BN (Cmc21, No. 36), neutral N vacancy, (11-20)-oriented, in-plane biaxial strain of +1%, supercell size 32 atoms; DFT-PBEsol; net spin moment of the cell: 1 μB; largest spin moment on one atom: 0.327 μB
Al3Ga2InN6 (P1, No. 1), Fe on the Al site (site 2 of 3), site fraction 1/9; r²SCAN+rVV10; net spin moment of the cell: 5 μB; largest spin moment on one atom: 3.624 μB
GeSiSn (P3m1, No. 156), P on the Si site (site 2 of 4), site fraction 1/12; DFT (LDA) (remark: doubtful); net spin moment of the cell: 0.015 μB; largest spin moment on one atom: 0.001 μB
Ga5In2P7 (Imm2, No. 44), neutral In vacancy, supercell of 28 atoms; r²SCAN+D3(BJ)-ATM (remark: doubtful: the moment doesn't fit the electron count, so bands are partly filled on this k-mesh); net spin moment of the cell: 1.169 μB; largest spin moment on one atom: 0.354 μB
CsSr2AsCl2 (P-6m2), neutral As vacancy, 24-atom cell; DFT-PBE (remark: doubtful: a missing or small moment may come from starting with too little spin, or none); net spin moment of the cell: 0.000 μB; largest spin moment on one atom: 0.000 μB
N2NiO6 (Pa-3, No. 205), P on the N site, site fraction 1/8; DFT-PBE; net spin moment of the cell: 8.003 μB; largest spin moment on one atom: 1.593 μB
C6Si5Sn (P3m1, No. 156), neutral interstitial Li, supercell of 48 atoms; PBE+D3(BJ) (remark: doubtful); net spin moment of the cell: 0.087 μB; largest spin moment on one atom: 0.009 μB
MgCdSn2O6 (R3), Al substituting for Sn (site 1 of 2), 25% Al; DFT-PBEsol; net spin moment of the cell: 0.998 μB; largest spin moment on one atom: 0.109 μB
Al4As2PSb (R3m, No. 160), Si on the Sb site, site fraction 1/4; mBJ (remark: doubtful: the moment doesn't fit the electron count, so bands are partly filled on this k-mesh); net spin moment of the cell: 0.555 μB; largest spin moment on one atom: 0.059 μB
ordered In0.5Al0.5N (Cm, No. 8), neutral In vacancy, +1% biaxial epitaxial strain on (10-10) (ordered-phase indexing), 32-atom simulation cell; PBE+rVV10L; net spin moment of the cell: 3 μB; largest spin moment on one atom: 0.436 μB
La2FeAlO6 (R-3), neutral La vacancy, 40-atom cell; DFT (LDA); net spin moment of the cell: 17 μB; largest spin moment on one atom: 4.036 μB
GeMg4O8Si (Ima2, No. 46), Cu on the Mg site (site 1 of 4), site fraction 1/8; DFT-PBE (remark: doubtful); net spin moment of the cell: 1 μB
AlGa5N3P3 (P3m1, No. 156), neutral Ga vacancy (site 5 of 5), supercell of 48 atoms; PBE+D3(BJ) (remark: doubtful); net spin moment of the cell: 0.000 μB; largest spin moment on one atom: 0.000 μB
rock-salt MgO, F on the O site, 6.25% F doping; DFT-PBEsol (remark: doubtful); net spin moment of the cell: 0.334 μB; largest spin moment on one atom: 0.006 μB
wurtzite MgS, As on the S site, 4.17% As doping; DFT (r2SCAN); net spin moment of the cell: 0.998 μB; largest spin moment on one atom: 0.329 μB
Al2MnO4 spinel, Ag on the Mn site, site fraction 1/8; r²SCAN+rVV10 (remark: doubtful: the moment doesn't fit the electron count, so bands are partly filled on this k-mesh); net spin moment of the cell: 5.2 μB; largest spin moment on one atom: 3.899 μB
K2Be2AsP (P-6m2), Te substituting for As, 1 in 4; hybrid DFT (HSE06) (remark: doubtful); net spin moment of the cell: 0.500 μB; largest spin moment on one atom: 0.028 μB
Al12As9P2Sb (Pm, No. 6), neutral As vacancy (site 1 of 6), supercell of 24 atoms; DFT-PBE (remark: doubtful: the moment doesn't fit the electron count, so bands are partly filled on this k-mesh); net spin moment of the cell: 0.889 μB; largest spin moment on one atom: 0.079 μB
B5InN6 (Cm, No. 8), C on the N site (site 4 of 4), 16.7% C doping; LAK; net spin moment of the cell: 1 μB; largest spin moment on one atom: 0.370 μB
GeSb2SeTe3, Cl on the Te site (next to 3 Ge and 3 Sb) in a sheet, site fraction 1/12; DFT-PBEsol (remark: doubtful: the moment doesn't fit the electron count, so bands are partly filled on this k-mesh); net spin moment of the cell: 0.520 μB; largest spin moment on one atom: 0.025 μB
α-O8P2Sr3 (R-3m, No. 166), neutral Sr vacancy (6-fold site), supercell of 52 atoms; DFT-PBEsol; net spin moment of the cell: 1.999 μB; largest spin moment on one atom: 0.109 μB
CrOCl (Pmmn), neutral O vacancy, 24-atom cell; rev-vdW-DF2; net spin moment of the cell: 24 μB; largest spin moment on one atom: 2.853 μB
F2I2KY (R3m, No. 160), Se on the I site (6-fold site), site fraction 1/8; r²SCAN+rVV10 (remark: doubtful: the moment doesn't fit the electron count, so bands are partly filled on this k-mesh); net spin moment of the cell: 0.778 μB; largest spin moment on one atom: 0.175 μB
stishovite (SiO2) (P42/mnm), neutral Si vacancy, 24-atom cell; DFT-PBEsol (remark: doubtful: the moment doesn't fit the electron count, so bands are partly filled on this k-mesh); net spin moment of the cell: 3.04 μB; largest spin moment on one atom: 0.421 μB
ordered MgS0.875Se0.125 (P3m1, No. 156), neutral Mg vacancy (site 7 of 8), supercell of 48 atoms; DFT-PBE; net spin moment of the cell: 1.925 μB; largest spin moment on one atom: 0.278 μB
GeO8Zr3 (I-42m, No. 121), vanadium on the Zr site (4-fold site), 16.7% V doping; DFT-PBE; net spin moment of the cell: 1 μB
Ga3N4Y (P3m1, No. 156), Ge on the N site (site 1 of 4), 25% Ge doping; DFT (LDA) (remark: doubtful); net spin moment of the cell: 0.001 μB; largest spin moment on one atom: 0.001 μB
LiAg2Br3 (P2/m), Ni substituting for Ag (site 2 of 3), 1 in 8; DFT (LDA) (remark: doubtful: the moment doesn't fit the electron count, so bands are partly filled on this k-mesh); net spin moment of the cell: 1.111 μB; largest spin moment on one atom: 0.864 μB
SZn (P3m1, No. 156), Cl on the S site (site 8 of 8), 12.5% Cl doping; rSCAN (remark: doubtful); net spin moment of the cell: 0.225 μB; largest spin moment on one atom: 0.045 μB
TeZn (I-4m2, No. 119), Cl on the Te site, biaxial ε∥ = +1.2% on (001), 25% Cl; PBE0 (remark: doubtful); net spin moment of the cell: 0.033 μB; largest spin moment on one atom: 0.004 μB
Si2N2O (Cmc21), neutral Si vacancy, 30-atom cell; mBJ; net spin moment of the cell: 4 μB; largest spin moment on one atom: 0.750 μB
Ba2CuO4Sc (P4/mmm, No. 123), neutral Cu vacancy, supercell of 32 atoms; DFT-PBE; net spin moment of the cell: 0.956 μB; largest spin moment on one atom: 0.182 μB